Simulation summary

HfNbCrN3 (C2/c) | hybrid DFT (HSE06) | density of electronic states g(E) within roughly 0.4 eV on either side of the Fermi level 0.214 states/eV per atom | spin polarization P close to the Fermi level 19.08 % | maximum site-projected spin moment 2.772 μB
Co6Mg3Al2Si (Immm), at 4.5 GPa | DFT (r2SCAN) | density of electronic states g(E) within roughly 0.4 eV on either side of the Fermi level 0.395 states/eV per atom
Co1 Cu3 Mo4 Nb4 Ti4 (P4̄3m, #215) | hybrid DFT (HSE06) | density of electronic states g(E) within roughly 0.4 eV on either side of the Fermi level 0.640 states/eV per atom | spin polarization P close to the Fermi level 7.80 % | maximum site-projected spin moment 1.810 μB
Ag3 Se4 Te1 (C2/m, #12) | DFT (PBEsol) | density of electronic states g(E) within roughly 0.4 eV on either side of the Fermi level 0.442 states/eV per atom | energy difference ΔE with respect to the C2/m arrangement having 42% dissimilar-atom pairs -0.018 meV/atom
Mn3 Nb2 V1 (P6₃/mmc, #194), ferromagnetic alignment | rev-vdW-DF2+SOC | density of electronic states g(E) within roughly 0.4 eV on either side of the Fermi level 1.458 states/eV per atom | maximum absolute local orbital moment 0.002 μB
N6 Ta5 Zr3 (C2/m, #12), in the unit cell of Ta₅Nb₃N₆ | BEEF-vdW | density of electronic states g(E) within roughly 0.4 eV on either side of the Fermi level 0.427 states/eV per atom
Fe2 Pd7 Pt3 (C2/m, #12), +3.6% shear deformation between [010] and [100] | DFT (LDA) | density of electronic states g(E) within roughly 0.4 eV on either side of the Fermi level 1.130 states/eV per atom | spin polarization P close to the Fermi level -23.29 % | maximum site-projected spin moment 3.134 μB
Pd3Ni13 (P-6m2) | DFT (PBEsol) | density of electronic states g(E) within roughly 0.4 eV on either side of the Fermi level 1.572 states/eV per atom | spin polarization P close to the Fermi level -63.59 % | maximum site-projected spin moment 0.716 μB
Cr1 N4 V2 W1 (P3m1, #156), P3m1 ordering, 9% unlike pairs | MS0 | density of electronic states g(E) within roughly 0.4 eV on either side of the Fermi level 0.572 states/eV per atom
Y3Sc3P2As3Sb (Cm) | DFT (r2SCAN) | density of electronic states g(E) within roughly 0.4 eV on either side of the Fermi level 0.119 states/eV per atom
ordered Hf₀.₈Zr₀.₂Se₁.₆Te₀.₄ (P3m1, #156) | vdW-DF-cx | density of electronic states g(E) within roughly 0.4 eV on either side of the Fermi level 0.203 states/eV per atom
Ba3 Bi2 Se7 (I4/mmm, #139) | DFT (r2SCAN) | density of electronic states g(E) within roughly 0.4 eV on either side of the Fermi level 0.526 states/eV per atom
MnCoC2 (Amm2), at 6 GPa | HISS | density of electronic states g(E) within roughly 0.4 eV on either side of the Fermi level 0.068 states/eV per atom
dicobalt phosphide (I4/mmm, #139) | DFT (r2SCAN) (remark: doubtful) | density of electronic states g(E) within roughly 0.4 eV on either side of the Fermi level 0.544 states/eV per atom
PtNiSi2 (Pm), -1.6% biaxial strain in the (001) plane | LAK | density of electronic states g(E) within roughly 0.4 eV on either side of the Fermi level 0.285 states/eV per atom
Al7 Co1 Mo1 Ta2 (Cm, #8) | DFT (PBEsol) | density of electronic states g(E) within roughly 0.4 eV on either side of the Fermi level 0.433 states/eV per atom | Hill-averaged shear modulus G_H 80.94 GPa | Young's modulus (Voigt–Reuss–Hill average) 205.6 GPa | ν (Hill average) 0.270 | longitudinal sound velocity v_l (polycrystalline) 6.007 km s⁻¹ | polycrystalline shear wave velocity 3.371 km s⁻¹
Mo1 Nb1 S8 Ti2 (Pmm2, #25), under uniaxial strain of +2% in the [100] direction, other dimensions fixed | r2SCAN+rVV10 | density of electronic states g(E) within roughly 0.4 eV on either side of the Fermi level 0.391 states/eV per atom | E(ε) − E(0) 3.800 meV/atom | uniaxial tensile stress (negative in compression) 3.500 GPa
Pt6 Ta7 (R3̄m, #166), uniaxial strain ε = -1% along [112̄0] | hybrid DFT (HSE06) | density of electronic states g(E) within roughly 0.4 eV on either side of the Fermi level 0.497 states/eV per atom
Hf6NO (P3) | DFT (PBEsol) | density of electronic states g(E) within roughly 0.4 eV on either side of the Fermi level 0.551 states/eV per atom | ΔE vs. R3̄ order 1.684 meV/atom
Mn1 Pd5 (Amm2, #38) | hybrid DFT (HSE06) | density of electronic states g(E) within roughly 0.4 eV on either side of the Fermi level 0.740 states/eV per atom | spin polarization P close to the Fermi level -20.41 % | maximum site-projected spin moment 4.479 μB
B4 Pu1 Ru1 (Cmmm, #65) | PBEsol+SOC (remark: not the ground state) | density of electronic states g(E) within roughly 0.4 eV on either side of the Fermi level 0.846 states/eV per atom | maximum site-projected spin moment 3.921 μB | maximum absolute local orbital moment 2.091 μB
Al1 C6 Si5 Zr12 (P6̄2m, #189), in the unit cell of Nb₁₂AlSi₅C₆ | OFR2 | density of electronic states g(E) within roughly 0.4 eV on either side of the Fermi level 0.331 states/eV per atom
Pt2S3Te (P-1), at 2 GPa | OFR2 | density of electronic states g(E) within roughly 0.4 eV on either side of the Fermi level 0.230 states/eV per atom
B1 C1 Mg4 (P3̄m1, #164), P3̄m1 ordering, 0% unlike pairs | hybrid DFT (HSE06) | density of electronic states g(E) within roughly 0.4 eV on either side of the Fermi level 0.210 states/eV per atom
Au1 Mg2 Pt9 (P4/mmm, #123) | rev-vdW-DF2 | density of electronic states g(E) within roughly 0.4 eV on either side of the Fermi level 0.797 states/eV per atom
F6 Ra1 Rb1 (P3, #143) | hybrid DFT (HSE06) (remark: doubtful: the cells may differ in a second way, such as a distortion that only some of them made, so their differences needn't come from the stated change) | density of electronic states g(E) within roughly 0.4 eV on either side of the Fermi level 0.329 states/eV per atom
C₁₆H₈Br₈GaS₄Se₈ (C2/c, #15), uniaxial strain ε = -0.5% along [001] | rVV10 | density of electronic states g(E) within roughly 0.4 eV on either side of the Fermi level 0.073 states/eV per atom
ordered Sn₁.₅Si₁.₅P₄ (Pm, #6) | DFT (PBEsol) | density of electronic states g(E) within roughly 0.4 eV on either side of the Fermi level 0.197 states/eV per atom
Ge1 S4 Sc5 Se1 (C2/m, #12), (010) biaxial strain, ε = +1.2% | r2SCAN+SOC | density of electronic states g(E) within roughly 0.4 eV on either side of the Fermi level 0.227 states/eV per atom
Co1 Ni9 Pt2 (P4/mmm, #123), uniaxial strain ε = -1.6% along [100] | DFT (r2SCAN) | density of electronic states g(E) within roughly 0.4 eV on either side of the Fermi level 1.108 states/eV per atom | spin polarization P close to the Fermi level -71.37 % | maximum site-projected spin moment 2.044 μB | E(ε) − E(0) 1.520 meV/atom | uniaxial tensile stress (negative in compression) -2.621 GPa
La3Ni2O6 (I4/mmm), -1.2% biaxial strain in the (001) plane | DFT (PBEsol) | density of electronic states g(E) within roughly 0.4 eV on either side of the Fermi level 0.416 states/eV per atom | E(ε) − E(0) 4.400 meV/atom | mean in-plane normal stress in the tension-positive convention -4.352 GPa
Ag7 Co1 (I4/mmm, #139) | DFT (PBEsol) (remark: doubtful) | density of electronic states g(E) within roughly 0.4 eV on either side of the Fermi level 0.676 states/eV per atom